CrV₃O₈ in Cm, No. 8 by r2SCAN+U => electrons per atom (filled shells, Cr 3d) 4.0, band centre from the valence band top (filled shells, Cr 3d) -3.47 eV, electrons per atom (filled shells, V 3d) 2.9, band centre from the valence band top (filled shells, V 3d) -4.67 eV, electrons per atom (filled shells, O 2p) 4.8, band centre from the valence band top (filled shells, O 2p) -4.74 eV
ZrPdZn in Cmcm, No. 63 by r2SCAN meta-GGA => electrons per atom (filled shells, Zr 4d) 3.2, band centre from the Fermi level (filled shells, Zr 4d) -2.34 eV, electrons per atom (filled shells, Pd 4d) 9.2, band centre from the Fermi level (filled shells, Pd 4d) -4.07 eV, electrons per atom (filled shells, Zn 3d) 10, band centre from the Fermi level (filled shells, Zn 3d) -7.44 eV
Tc₃Te₄Cl in P1̄, No. 2 by r2SCAN+rVV10 => electrons per atom (filled shells, Tc 4d) 6.1, band centre from the valence band top (filled shells, Tc 4d) -3.20 eV, electrons per atom (filled shells, Te 5s) 1.8, band centre from the valence band top (filled shells, Te 5s) -11.62 eV, electrons per atom (filled shells, Te 5p) 4.1, band centre from the valence band top (filled shells, Te 5p) -3.28 eV
YAu7Zn5 in Imm2 by r2SCAN meta-GGA => electrons per atom (filled shells, Y 4d) 2.3, band centre from the Fermi level (filled shells, Y 4d) -3.19 eV, electrons per atom (filled shells, Au 5d) 9.7, band centre from the Fermi level (filled shells, Au 5d) -4.86 eV, electrons per atom (filled shells, Zn 3d) 10, band centre from the Fermi level (filled shells, Zn 3d) -7.83 eV
C₁₂H₁₇PS in P1, No. 1 by r2SCAN+rVV10 => electrons per atom (filled shells, C 2p) 3.2, electrons per atom (filled shells, H 1s) 0.7, band centre from the valence band top (filled shells, H 1s) -5.24 eV, electrons per atom (filled shells, P 3p) 2.7, electrons per atom (filled shells, S 3p) 4.7, band centre from the valence band top (filled shells, S 3p) -0.93 eV
MgV₅Ru₆ in Immm, No. 71 by r2SCAN meta-GGA => electrons per atom (filled shells, V 3d) 3.8, band centre from the Fermi level (filled shells, V 3d) -2.82 eV, electrons per atom (filled shells, Ru 4d) 7.4, band centre from the Fermi level (filled shells, Ru 4d) -3.39 eV
Sr₂Pd₂Al in Fdd2, No. 43 by r2SCAN meta-GGA => electrons per atom (filled shells, Pd 4d) 9.6, band centre from the Fermi level (filled shells, Pd 4d) -3.08 eV, electrons per atom (filled shells, Al 3p) 2.7, band centre from the Fermi level (filled shells, Al 3p) -2.04 eV
Na₂YAcF₈ in I4̄m2, No. 119 by r2SCAN meta-GGA => electrons per atom (filled shells, Y 4d) 0.9, band centre from the valence band top (filled shells, Y 4d) -2.02 eV, electrons per atom (filled shells, Ac 6d) 0.9, band centre from the valence band top (filled shells, Ac 6d) -1.93 eV, electrons per atom (filled shells, Ac 5f) 0.4, band centre from the valence band top (filled shells, Ac 5f) -1.32 eV
IrSi₂ in Fm3̄m, No. 225 by r2SCAN meta-GGA => electrons per atom (filled shells, Ir 5d) 8.2, band centre from the Fermi level (filled shells, Ir 5d) -3.88 eV, electrons per atom (filled shells, Si 3p) 2.6, band centre from the Fermi level (filled shells, Si 3p) -4.58 eV
Tl₂ThCl₆ in P2₁/c, No. 14 by r2SCAN+rVV10 => electrons per atom (filled shells, Cl 3p) 5.4, band centre from the valence band top (filled shells, Cl 3p) -1.56 eV
SmSbO₄ in P2₁/c, No. 14 by r2SCAN meta-GGA => electrons per atom (filled shells, O 2p) 5.0, band centre from the valence band top (filled shells, O 2p) -1.86 eV
CaAg₂F₈ in P4/mcc, No. 124 by r2SCAN meta-GGA => electrons per atom (filled shells, Ag 4d) 8.9, band centre from the valence band top (filled shells, Ag 4d) -2.96 eV, electrons per atom (filled shells, F 2p) 5.6, band centre from the valence band top (filled shells, F 2p) -2.08 eV
SrAgSb in P6̄2m, No. 189 by r2SCAN+rVV10 => electrons per atom (filled shells, Ag 4d) 9.9, band centre from the Fermi level (filled shells, Ag 4d) -4.91 eV, electrons per atom (filled shells, Sb 5s) 1.7, band centre from the Fermi level (filled shells, Sb 5s) -9.55 eV, electrons per atom (filled shells, Sb 5p) 4.6, band centre from the Fermi level (filled shells, Sb 5p) -2.44 eV
Sr2CuZn2P3 in P63/mmc by r2SCAN meta-GGA => electrons per atom (filled shells, Cu 3d) 9.8, band centre from the valence band top (filled shells, Cu 3d) -3.34 eV, electrons per atom (filled shells, Zn 3d) 10, band centre from the valence band top (filled shells, Zn 3d) -7.90 eV, electrons per atom (filled shells, P 3p) 4.8, band centre from the valence band top (filled shells, P 3p) -3.27 eV
2H-AgFeO₂ by r2SCAN+U => electrons per atom (filled shells, Ag 4d) 9.7, band centre from the valence band top (filled shells, Ag 4d) -3.20 eV, electrons per atom (filled shells, Fe 3d) 5.6, band centre from the valence band top (filled shells, Fe 3d) -6.20 eV, electrons per atom (filled shells, O 2p) 5.2, band centre from the valence band top (filled shells, O 2p) -3.46 eV
FePdSb₄ in P2/m, No. 10 by r2SCAN meta-GGA => electrons per atom (filled shells, Sb 5p) 3.3, band centre from the Fermi level (filled shells, Sb 5p) -3.28 eV
CeIn2GaI6 in R3 by r2SCAN+U => electrons per atom (filled shells, Ga 4s) 1.9, band centre from the valence band top (filled shells, Ga 4s) -3.61 eV, electrons per atom (filled shells, Ga 4p) 1.0, electrons per atom (filled shells, I 5p) 5.3, band centre from the valence band top (filled shells, I 5p) -1.93 eV
LuZnSn₂ in P4/nmm, No. 129 by r2SCAN meta-GGA => electrons per atom (filled shells, Lu 5d) 2.5, band centre from the Fermi level (filled shells, Lu 5d) -2.66 eV, electrons per atom (filled shells, Lu 4f) 14, band centre from the Fermi level (filled shells, Lu 4f) -5.34 eV, electrons per atom (filled shells, Zn 3d) 10, band centre from the Fermi level (filled shells, Zn 3d) -7.82 eV
Ti₄In₅Al in P4/m, No. 83 by r2SCAN meta-GGA => electrons per atom (filled shells, Al 3p) 2.4, band centre from the Fermi level (filled shells, Al 3p) -3.28 eV
IrPSe in Pmn2₁, No. 31 by r2SCAN meta-GGA => electrons per atom (filled shells, Ir 5d) 7.9, band centre from the valence band top (filled shells, Ir 5d) -3.35 eV, electrons per atom (filled shells, P 3p) 3.3, band centre from the valence band top (filled shells, P 3p) -4.42 eV, electrons per atom (filled shells, Se 4p) 4.3, band centre from the valence band top (filled shells, Se 4p) -4.52 eV
MnRh₂O₆ in P4₂/mnm, No. 136 by r2SCAN+U => electrons per atom (filled shells, Mn 3d) 4.8, band centre from the Fermi level (filled shells, Mn 3d) -5.01 eV, electrons per atom (filled shells, Rh 4d) 6.9, band centre from the Fermi level (filled shells, Rh 4d) -3.64 eV, electrons per atom (filled shells, O 2p) 4.8, band centre from the Fermi level (filled shells, O 2p) -4.35 eV
Sc₄NTe₃ in Cmmm, No. 65 by r2SCAN meta-GGA => electrons per atom (filled shells, Sc 3d) 1.8, band centre from the Fermi level (filled shells, Sc 3d) -2.62 eV, electrons per atom (filled shells, N 2p) 4.3, band centre from the Fermi level (filled shells, N 2p) -4.24 eV, electrons per atom (filled shells, Te 5s) 1.7, band centre from the Fermi level (filled shells, Te 5s) -12.27 eV
Tl3NbO4 in Imm2 by r2SCAN meta-GGA => electrons per atom (filled shells, Tl 6s) 1.7, band centre from the valence band top (filled shells, Tl 6s) -3.23 eV, electrons per atom (filled shells, Tl 6p) 0.7, band centre from the valence band top (filled shells, Tl 6p) -2.70 eV, electrons per atom (filled shells, Nb 4d) 2.7, band centre from the valence band top (filled shells, Nb 4d) -3.41 eV
C₁₀H₁₁ClO₂ in P1̄, No. 2 by r2SCAN+rVV10 => electrons per atom (filled shells, C 2p) 2.8, band centre from the valence band top (filled shells, C 2p) -4.78 eV, electrons per atom (filled shells, H 1s) 0.7, band centre from the valence band top (filled shells, H 1s) -5.28 eV, electrons per atom (filled shells, O 2p) 4.5, band centre from the valence band top (filled shells, O 2p) -3.60 eV